Q: What does r2SCAN+rVV10 give for a homoepitaxial Mo adatom on Mo(211) (remark: this method missed its lab check on metal adatoms; the slab's magnetism may be an artefact)?
A: The E_ads (vs. isolated atom, negative = bound) is -5.052 eV.

Task: estimate the r²SCAN result for cubic ruthenium aluminide (RuAl) (Pm-3m) (pure shear stress on the (110) plane in the [1-11] direction) (remark: past the first instability in r2SCAN).
Answer: shear stress (true) at 21% applied shear strain 18.1 GPa, shear stress (true) at 24.5% applied shear strain 19.1 GPa and shear stress (true) at 28% applied shear strain 18.7 GPa